We ran GGA-PBEsol on the neutral V_O defect (site 5 of 6) in FeInZn3O6 (space group R3m) (supercell of 33 atoms) (remark: not the ground state) and found that its average DOS within approximately ±0.4 eV of the Fermi level is 0.259 states/eV per atom, its spin polarization near the Fermi level is -64.95 %, its cell spin magnetic moment is 8.151 μB and its largest local spin magnetic moment μ_spin is 2.315 μB.
We ran r²SCAN+D3(BJ) on ZrTi2Sn2Se10 (space group C2/m) and found that its cell volume per atom is 25 Å^3/atom.
We ran PET-MAD-S 1.6 (machine-learned potential) on the GaInAs2(11-20) surface (space group R-3m) (3.9-Å-thick slab) and found that its specific surface energy is 0.4 J/m².
When KFr3BrCl3 (space group Amm2) is calculated with GGA-PBEsol, the average electron effective mass is 0.36 m_0.
We ran r²SCANh on Al2BaS2Se2 (space group Cccm) and found that its calculated maximum gap around the Fermi energy is 4.343 eV and its calculated HOMO-LUMO gap is 4.343 eV.
When the neutral Ca_Ba defect (site 1 of 2) in Fe2CaBa3O9 (space group P-3m1) (supercell of 30 atoms) is calculated with r²SCAN, the average nearest-neighbor outward relaxation at the defect site is -0.016 angstrom and the largest atomic shift in the host crystal is 0.255 angstrom.
We ran HSE on the Zn_Ga defect in Ga2AgLiS4 (space group I-42m) (1 out of 8) and found that its calculated maximum gap around the Fermi energy is 2.287 eV, its calculated HOMO-LUMO gap is 0.000 eV and its largest local spin magnetic moment μ_spin is 0.084 μB.
When Ni2TiSi3 (space group I4/mmm) is calculated with HSE, the average DOS within approximately ±0.4 eV of the Fermi level is 0.328 states/eV per atom.
We ran rev-vdW-DF2 on RuScK2O6 (space group Fm-3m) and found that its average DOS within approximately ±0.4 eV of the Fermi level is 0.396 states/eV per atom.
We ran TPSS on SnGe5 (space group P2_1) and found that its calculated maximum gap around the Fermi energy is 0.241 eV and its calculated HOMO-LUMO gap is 0.241 eV.
We ran HSE on the Se_S defect (next to 1 Ag and 3 Ni) in AgNi6S8 (space group R-3) (1 out of 16) (remark: doubtful: it includes the strain energy of another functional's geometry) and found that its substitutional energy is 0.2 eV.
We ran GW (G0W0 from r²SCAN) on YTiSi2O7 (space group C2) and found that its calculated maximum gap around the Fermi energy is 3.447 eV and its calculated HOMO-LUMO gap is 3.413 eV.
We ran GGA-PBEsol on the PbAgAsS3(001) surface (space group P2_1/c) (10.9-Å-thick slab) and found that its specific surface energy is 0.3 J/m².
We ran DFT-LDA on the (110) surface of WMn2Al (space group Fm-3m) (8.3 Å film) and found that its average DOS within approximately ±0.2 eV of the Fermi level is 0.885 states/eV per atom, its spin polarization near the Fermi level is -21.40 % and its largest local spin magnetic moment μ_spin is 1.813 μB.
We ran r²SCAN on the GaKH2(001) surface (space group Cmcm) (9.0-Å-thick slab) and found that its electron affinity χ is 2.3 eV.
We ran TM on Sc8CS4 (space group R-3m) (remark: doubtful: it includes the strain energy of another functional's geometry) and found that its formation energy from the elements is -1.4 eV atom⁻¹.